## YCuHfS4 (space group #74), (011) facet, outermost layer a half layer of Y, subsurface Cu, from the bulk band edges
r2SCAN results
ionization potential (IP): 3.61 eV

## angelellite (Fe4O3(AsO4)2) (space group #2), (10-2) facet, outermost layer O, subsurface O, from the bulk band edges
HSE06 results
ionization potential (IP): 8.14 eV

## ZnFeF4 (space group #65), (110) facet, outermost layer F, subsurface Zn, from the bulk band edges
r2SCAN+U results
ionization potential (IP): 6.19 eV

## CaBi2F12 (space group P-1), (010) surface, ending in 2 F over Bi, 4 F and Ca, from the bulk band edges
r2SCAN+rVV10 results
ionization potential (IP): 11.56 eV

## Mg3Fe2O7 (space group Cmc21), (100) surface, ending in O over Mg, from the bulk band edges
r2SCAN+U results
ionization potential (IP): 5.36 eV

## Ba7Pd(BO3)6 (space group #148), (10-11) facet, outermost layer Ba, subsurface 2 O, from the bulk band edges
r2SCAN results
ionization potential (IP): 4.17 eV

## Cs2TcF6 (space group #164), (0001) facet, outermost layer Cs, subsurface 3 F, from the bulk band edges
r2SCAN results
ionization potential (IP): 5.37 eV

## Zn3WN4 (space group #31), (110) facet, outermost layer Zn, subsurface N and Zn, from the bulk band edges
r2SCAN results
ionization potential (IP): 5.64 eV

## Sr2RhO3 (space group Immm), (001) surface, ending in O over Sr, from the bulk band edges
HSE06 results
ionization potential (IP): 3.02 eV

## Sr5Co2N4 (space group #130), (100) facet, outermost layer a half layer of Sr, subsurface SrN, from the bulk band edges
r2SCAN results
ionization potential (IP): 2.78 eV

## YScO2S (space group #99), (100) facet, outermost layer a half layer of ScOS, subsurface YO, from the bulk band edges
HSE06 results
ionization potential (IP): 6.16 eV

## LiScF4 (space group I41/a), (001) surface, ending in 2 F over LiSc, from the bulk band edges
HSE06 results
ionization potential (IP): 11.19 eV